Simulation summary

amorphous HfO2 with 6.7 F per nm², ligand transfer F* + Hacac → acac* + HF, which hands acac to a top Hf atom (originally bonded to 5 F and 1 O), 1.19 nm² cell | r2SCAN+rVV10 (remark: this method missed its lab check on barriers; a higher saddle may lie on the way; one patch of a glass that a learned potential made; the barrier may be largely the molecule's release from another site; the saddle may be that of another motion; the surface is metastable, as it has a lower form) | activation barrier (from the adsorbed state): 1.28 eV | transition-state energy (relative to the separated reactants): -0.36 eV | reverse barrier (from an intermediate): 0.50 eV
La/Nb co-substituted ZrO2 (monoclinic, P21/c) with cation fractions of 12.5% and 12.5%, respectively, relaxed lattice parameters and positions (zero stress), one Zr24La4Nb4O64 SQS, no configurational averaging | HSE06 on r2SCAN+rVV10 geometries (remark: not checked against measurements) | calculated band gap (counting any defect levels): 4.22 eV
a-InZnO (In:Zn = 1:1), O atom (bonded to 4 In and 1 Zn; to 3 In and 1 Zn without the defect; 3.89 Å from the defect) at an O vacancy holding one H (charge -1; as H on metal; the missing O was bonded to 2 In and 1 Zn; nearest metals In at 1.6 Å, In at 1.8 Å, Zn at 2.3 Å, In at 3.2 Å and In at 3.3 Å) | r2SCAN (remark: not checked against measurements; a learned potential made the glass; the structure isn't a minimum in HSE06; it may ionize in a larger cell; metals trap two of the electrons, and in HSE06 such forms are almost never as stable as charge +1; without the cell's charged background, about 0.2 eV higher per unit of positive charge; with the core hole its sign may differ) | initial-state O 1s binding-energy shift (relative to its element's mean in the defect-free film): -0.31 eV | initial-state O 1s binding-energy shift (relative to the same atom without the defect): 0.05 eV
fluorinated bixbyite In2O3(111) (3.4 bridging F/nm²) after adsorption of 2.3 HF/nm², cell area 1.78 nm² | r2SCAN+rVV10 (remark: a rebuilt layer, which a real surface needn't reach) | mean Bader charge before the modification (surface O bonded to 1 H of the added atoms): -1.25 e | mean Bader charge after the modification (surface O bonded to 1 H of the added atoms): -1.26 e | mean length of the intact back bonds to In before the modification (surface O bonded to 1 H of the added atoms): 2.151 Å | mean length of the intact back bonds to In after the modification (surface O bonded to 1 H of the added atoms): 2.182 Å
V_O defect in the interface region of Al2O3 on Si(001), 5.4 Å into the amorphous Al2O3 from interface 1, the upper (001) face of Si against Al2O3, at a site bonded to 4 Al, Fermi level at the VBM of Si, against O2 molecules | r2SCAN (remark: one site in one model; not converged with the cell's size; a lower structure may be missing; not checked against measurements) | formation energy (charge +2): 4.08 eV
α-cristobalite SiO2(101) surface with 4.9 single silanol groups per nm², N atom (in C8H20MoN3; bonded to C and Mo; accepting an H bond from O; one of 2 alike) of the adsorbed product of the step O-Mo(NtBu)2(NMe2)* + NH3 → O-Mo(NtBu)2(NH2)* + HNMe2 (earlier: Mo(NtBu)2(NMe2)2 binds at O-H and loses NMe2 as HNMe2), coverage = 0.61/nm2 | HSE06 ΔSCF on r2SCAN+rVV10 geometries (remark: not checked against measurements; the product may have lower forms) | core-level N 1s binding-energy shift (relative to N bonded to C and Mo in gaseous Mo(NtBu)2(NMe2)2): 0.90 eV
aqueous cleavage of the B-O bond of B(OH)2-OPO(OH)2 (a cluster model of borophosphosilicate glass) by HF, microsolvated by 3 extra waters, 1 mol/L etchant, associative route | ωB97M-V/SMD//B3LYP-D4 (remark: this method missed its lab check) | Gibbs energy of the reactant complex relative to the separated reactants (25 °C): -2.9 kJ/mol | Gibbs energy of the first transition state relative to the separated reactants (B-F forms and H transfer, 25 °C): 28.0 kJ/mol | Gibbs energy of the intermediate relative to the separated reactants (adduct, 25 °C): -14.9 kJ/mol | Gibbs energy of the second transition state relative to the separated reactants (B-O breaks, 25 °C): -0.1 kJ/mol | Gibbs energy of the product complex relative to the separated reactants (25 °C): -14.3 kJ/mol
zinc-blende indium phosphide, P-on-In antisite defect (P(In)), lowest-energy configuration for each charge state | DD-r2SCAN | lowest principal value of the elastic dipole (positive if it expands the crystal) (charge 0): -8.3 eV | middle principal value of the elastic dipole (positive if it expands the crystal) (charge 0): -8.3 eV | highest principal value of the elastic dipole (positive if it expands the crystal) (charge 0): 1.3 eV